Simulation summary

formula	case	functional	result
polar orthorhombic ZrO2 (space group 29) with a cation-site Ce fraction of 6.25%	(111) film at +3% biaxial strain, one quasi-random Zr30Ce2O64 cell	r2SCAN+rVV10	mean Born dynamical charge of Ce 5.48 e; mean Born dynamical charge of Zr 5.40 e; mean Born dynamical charge of O -2.70 e
monoclinic (P21/c) ZrO2 with Ce on 12.5% of the cation sites	stress-free, one quasi-random Zr28Ce4O64 cell	r2SCAN+rVV10	mean Born dynamical charge of Ce 5.51 e; mean Born dynamical charge of Zr 5.36 e; mean Born dynamical charge of O -2.69 e
polar orthorhombic HfO2 (space group 29) with a cation-site Ce fraction of 6.25%	(001) film at 0% biaxial strain, one quasi-random Hf30Ce2O64 cell	r2SCAN+rVV10	mean Born dynamical charge of Ce 5.46 e; mean Born dynamical charge of Hf 5.24 e; mean Born dynamical charge of O -2.63 e
t-phase ZrO2 (space group P42/nmc) with 12.5 cation% Ce	clamped to the polar phase's (111) plane at -2% biaxial strain, in its own lowest orientation, one quasi-random Zr28Ce4O64 cell	r2SCAN+rVV10	mean Born dynamical charge of Ce 5.44 e; mean Born dynamical charge of Zr 5.50 e; mean Born dynamical charge of O -2.75 e